First-principles data

Formula; Space group; Case; Method; Remark; Result; experiment
Co8N; Fm-3m; +4.5% shear strain between [001] and [110]; PBEsol+SOC; -; "density of states N(E) averaged over approximately E_F ± 0.2 eV 1.162 states/eV per atom; highest spin magnetic moment among all atomic sites 1.887 μ_B; highest atom-resolved orbital moment m_L in absolute value 0.098 μ_B"; -
Au2Sb (gold antimonide); Fm-3m, #225; -; WC; -; "density of states N(E) averaged over approximately E_F ± 0.2 eV 0.329 states/eV per atom; mean Fermi velocity ⟨v_F⟩ 8.530 10⁵ m/s"; -
MgHfRuPt; F-43m; -; HSE06; -; "density of states N(E) averaged over approximately E_F ± 0.2 eV 0.070 states/eV per atom; G_VRH 101.2 GPa; Hill Young's modulus E_H 255.8 GPa; elastic constant C11 310.2 GPa; elastic constant C12 116.5 GPa; elastic constant C44 104.2 GPa"; -
SrCa3Ag intermetallic; Pm-3m, #221; -; r²SCAN; doubtful; density of states N(E) averaged over approximately E_F ± 0.2 eV 1.095 states/eV per atom; -
PdTe2; P-3m1; -; rev-vdW-DF2; -; "density of states N(E) averaged over approximately E_F ± 0.2 eV 0.511 states/eV per atom; mean Fermi velocity ⟨v_F⟩ 6.277 10⁵ m/s"; -
Ag8Ga intermetallic; I4/mmm, #139; -; PBEsol; -; density of states N(E) averaged over approximately E_F ± 0.2 eV 0.278 states/eV per atom; -
Zr2As (zirconium arsenide); I4/mmm, #139; -; SOGGA11; -; density of states N(E) averaged over approximately E_F ± 0.2 eV 0.598 states/eV per atom; -
ordered CdSe0.25Te0.75; R-3m, #166; -; vdW-DF-cx; -; density of states N(E) averaged over approximately E_F ± 0.2 eV 0.444 states/eV per atom; -
HfTi2Te6 (hafnium titanium telluride); P-31m, #162; -; r2SCAN+D3(BJ); -; density of states N(E) averaged over approximately E_F ± 0.2 eV 0.399 states/eV per atom; -
LaCu4Pd; F-43m; on the lattice of LaPt4Pd; TM; -; density of states N(E) averaged over approximately E_F ± 0.2 eV 0.719 states/eV per atom; -
Hf2GaC (hafnium gallium carbide); R-3m, #166; -; PBEsol; -; "density of states N(E) averaged over approximately E_F ± 0.2 eV 0.279 states/eV per atom; mean Fermi velocity ⟨v_F⟩ 6.294 10⁵ m/s"; -
PdIn2 intermetallic; P4/nmm, #129; -; LDA; -; density of states N(E) averaged over approximately E_F ± 0.2 eV 0.279 states/eV per atom; -
LaYCdZn; P4mm; -; LAK; -; "density of states N(E) averaged over approximately E_F ± 0.2 eV 1.020 states/eV per atom; mean Fermi velocity ⟨v_F⟩ 2.240 10⁵ m/s"; -
WTiSi3C5; P3m1; -2.4% uniaxial strain along [11-20], other dimensions held; HSE06; doubtful: the cells may differ in a second way, such as a distortion that only some of them made, so their differences needn't come from the stated change; "density of states N(E) averaged over approximately E_F ± 0.2 eV 0.131 states/eV per atom; strain energy per atom 4.246 meV/atom; uniaxial normal stress (compression negative) -8.789 GPa"; -
rock-salt TiN; Fm-3m; +2.4% shear strain between [001] and [110]; r²SCAN; -; "density of states N(E) averaged over approximately E_F ± 0.2 eV 0.406 states/eV per atom; mean Fermi velocity ⟨v_F⟩ 7.252 10⁵ m/s; unscreened plasma energy averaged over polarisation directions 7.849 eV; orientationally averaged ρλ figure of merit 6.000 10⁻¹⁶ Ω m²; strain energy per atom 3.159 meV/atom; shear component of the stress tensor 4.337 GPa"; unstrained TiN (Fm-3m): plasma energy 7 eV
TaMn4Pt intermetallic; F-43m, #216; -; r²SCAN; doubtful: the average over energy may be far from the value at the Fermi level itself, and can even change the other way; density of states N(E) averaged over approximately E_F ± 0.2 eV 1.196 states/eV per atom; -
ZrSnNi4 intermetallic; F-43m, #216; at 2.5 GPa; r2SCAN+rVV10; -; density of states N(E) averaged over approximately E_F ± 0.2 eV 0.902 states/eV per atom; -
CrB-type ScSi; Cmcm; -; GAM; -; "density of states N(E) averaged over approximately E_F ± 0.2 eV 0.485 states/eV per atom; mean Fermi velocity ⟨v_F⟩ 4.875 10⁵ m/s"; -
NdRuSi3 (neodymium ruthenium silicide); I4mm, #107; -; r²SCAN; -; "density of states N(E) averaged over approximately E_F ± 0.2 eV 0.427 states/eV per atom; spin polarization ratio near the Fermi energy 6.92 %; highest spin magnetic moment among all atomic sites 3.111 μ_B"; -
ZrHfN2; Pmmn; -; HSE06; -; density of states N(E) averaged over approximately E_F ± 0.2 eV 0.255 states/eV per atom; -
LaRh2Zn3; P6/mmm; +2% uniaxial strain along [1-100], other dimensions held; HISS; -; "density of states N(E) averaged over approximately E_F ± 0.2 eV 0.476 states/eV per atom; strain energy per atom 2.837 meV/atom; uniaxial normal stress (compression negative) 2.639 GPa"; -
SnGe; I212121; -; revTPSS; -; density of states N(E) averaged over approximately E_F ± 0.2 eV 0.065 states/eV per atom; -
La2PtGe (lanthanum platinum germanide); Amm2, #38; -; rMS-RPBEl; -; "density of states N(E) averaged over approximately E_F ± 0.2 eV 0.516 states/eV per atom; mean Fermi velocity ⟨v_F⟩ 3.353 10⁵ m/s"; -
MgYCu4 intermetallic; F-43m, #216; -; r2SCAN+SOC; -; density of states N(E) averaged over approximately E_F ± 0.2 eV 0.418 states/eV per atom; -